crystal; space group; case; theory; remark; lowest directional κL at 300 K (r2SCAN+U, phonon BTE) [W/m-K]
MgNiO2; P4/mmm; temperature: 300; Boltzmann equation in r²SCAN+U; without scattering by spins; 42.98